gas-phase dissociative electron attachment e⁻ + Ge(dmamp)2 → Ge(dmamp) + dmamp⁻, dmamp: 1-dimethylamino-2-methyl-2-propoxo
functional: PBE0-D3(BJ)//ωB97X-D3(BJ)
remark: not checked against measurements
0 K thermochemical limit for the reaction: 2.11 eV

alpha-gallium nitride, In substituting for Ga (InGa), electrically neutral
functional: r2SCAN
off-center displacement of In: 0.00 Å

RuAl (ruthenium aluminide) (Pm-3m), Cl interstitial defect (Cl_i), most favorable position, Cl surrounded by 2 Al and 4 Ru atoms, with respect to Cl in gaseous Cl2
functional: r2SCAN+rVV10 on rescaled r2SCAN geometries
remark: not checked against measurements
solution energy without ZPE correction: 4.50 eV
ΔE_sol (with r2SCAN ZPE correction): 4.55 eV

gas-phase dissociative ionization e⁻ + RhCp(C2Me2) → Rh(C2Me2)⁺ + Cp + 2 e⁻, C2Me2: 2-butyne
functional: B2GP-PLYP-D3(BJ)//ωB97X-D3(BJ)
remark: not checked against measurements; a ground state's spin is unsure
0 K thermochemical limit for the reaction: 11.29 eV

Ge-doped m-Hf0.5Zr0.5O2 (P21/c), 6.25 cat% Ge, fully relaxed, single Hf15Zr15Ge2O64 SQS
functional: PBEsol
remark: not checked against measurements
relative energy with respect to the ferroelectric Pca2_1 phase: -50.5 meV per formula unit

InGaZnO4 (amorphous, quench rate = 270 K/ps), O atom (bonded to 3 In and 1 Zn; 3.86 Å from the defect) at interstitial H (charge +1; as a hydroxyl; nearest metals Zn at 2.4 Å, Zn at 2.5 Å, Ga at 2.6 Å, In at 2.8 Å and Zn at 2.8 Å)
functional: HSE06 on r2SCAN geometries
remark: such values missed their lab check; a learned potential made the glass; includes a lasting rearrangement of the glass
¹⁷O NMR quadrupolar coupling parameter C_Q: 2.64 MHz

Si (silicon) (Fd-3m), extrinsic stacking fault (ESF) on (111)
functional: HSE06 on r2SCAN geometries
remark: not checked against measurements
planar fault energy: 41.5 mJ/m²

Ru (ruthenium) (P6_3/mmc), exchange of a solute In atom with a neighboring Ru vacancy, hop length 2.64 Å, hop vector (0.33, 0.67, 0.5) in units of the lattice vectors a, b, c
functional: PBEsol + a wind-force scattering model
remark: the same calculation in r2SCAN missed its lab check; its sign is often wrong in transition metals
K (= Z*_w·ρ, j ∥ jump direction, negative along the electron flow): 70 μΩ cm

amorphous In-Ga-Zn oxide (In:Ga:Zn = 2:1:1), Ga atom (with a share of the trapped electrons; neighbours O at 1.84, 1.89 and 1.95 Å; nearest metal Zn at 2.37 Å; 2.61 Å from the defect) at an O vacancy holding one H (charge -1; as H on metal; the missing O was bonded to 3 In and 1 Ga; nearest metals In at 1.8 Å, In at 2.4 Å, Ga at 2.6 Å, In at 3.5 Å and In at 3.6 Å)
functional: r2SCAN
remark: not checked against measurements; a learned potential made the glass; it may ionize in a larger cell; metals trap two of the electrons, and in HSE06 such forms are almost never as stable as charge +1; includes a lasting rearrangement of the glass; without the cell's charged background, about 0.2 eV higher per unit of positive charge; with the core hole its sign may differ
Ga 1s BE shift (initial state only) vs. mean Ga BE of the defect-free film: -0.57 eV
ΔE_B(Ga 1s, initial state) with respect to the same site in the defect-free cell: -0.35 eV

CaF2 (Fm-3m), Al on Ca's site
functional: G0W0@r2SCAN + r2SCAN relaxation energies
remark: the host's gap may be too narrow; not converged with the cell's size; not checked against measurements
(+/-) defect level above the top of the valence band: 9.45 eV

electron-impact ion-pair formation from gas-phase GaH2Br giving GaHBr⁺ and H⁻
functional: B2GP-PLYP-D3(BJ)//ωB97X-D3(BJ)
remark: not checked against measurements
0 K thermochemical limit for the reaction: 10.05 eV

polar orthorhombic (Pca21) Hf0.75Zr0.25O2 with Ga on 6.25% of the cation sites and compensating vacancies on 1.56% of the O sites, stress-free, one Hf23Zr7Ga2O63 SQS, monodomain, 1 = long axis, 3 = polarization direction with fluorite as the nonpolar reference
functional: LDA
remark: not checked against measurements
d33: -2.0 pm/V
d31: -1.4 pm/V
d32: -2.4 pm/V
d15: -2.5 pm/V
d24: 11.4 pm/V
effective d33,f of a film clamped by its substrate, along c: -3.29 pm/V